Computed values

| formula | space group | system | theory | remark | result |
|---|---|---|---|---|---|
| Cs3BrI2 | Cmmm | - | PBE+D3(BJ) | - | electron effective mass m* 0.29 m0 |
| zinc metastannate | C2/m | - | SevenNet-l3i5 (machine-learned potential) | - | modulus of rigidity (Hill average) 30.65 GPa; modulus of elasticity (Hill average) 80.57 GPa; Poisson's ratio from the Hill-averaged bulk and shear moduli 0.314; polycrystalline longitudinal sound velocity 4.579 km/s; aggregate shear-wave velocity VS 2.384 km/s; ΘD (elastic) 327.3 K |
| Pt₂Ge | P31m | Va_{Ge}× defect (site 1 of 2), 27-atom cell, Ge-rich growth conditions | PET-OMat-S (machine-learned potential) | - | defect formation energy 1.96 eV |
| GaAl₂As₃ | Imm2 | (100) surface, 6.0 Å thick | GGA-PBE | - | valence band maximum below the vacuum level 5.22 eV |
| manganese | Fm-3m | (110) surface, 8.7 Å thick | WC | doubtful | DOS within ~0.2 eV of EF 1.499 states/eV per atom |
| ScAlN₂ | Cm | Fe_{Al} defect, biaxially strained by +1.5% in the (10-10) plane ({211} in cubic notation), substituted fraction 1/9 | mBJ | - | net magnetic moment of the simulation cell (spin only) 5 μ_B; highest spin magnetic moment among all atomic sites 3.842 μ_B |
| W₄Re | R-3m | (0001) surface, 4.5 Å thick | MACE-MPA-0 (machine-learned potential) | - | surface energy 3.64 J m-2 |
| CdHgSeTe | R3m | (11-20) surface, 4.5 Å thick | GGA-PBEsol | - | valence band maximum below the vacuum level 5.34 eV |
| IrCo₂Ga₃ | P4/mmm | (110) surface, 4.1 Å thick | GGA-PBEsol | - | surface energy 1.80 J m-2 |
| MnFeNi2 | Pmmm | (110) surface, 6.3 Å film | MACE-MPA-0 (machine-learned potential) | - | surface energy 1.94 J m-2 |
| TiMoSe₂Te₂ | P3m1 | Se_{Mo}× defect, 24-atom supercell, referenced to the pure elements | r²SCAN+rVV10 | doubtful: it includes the strain energy of another functional's geometry | defect formation energy 4.37 eV |
| HfO2 | - | (010) film, about 8 Å thick | r²SCAN | - | CBM depth below vacuum 1.51 eV |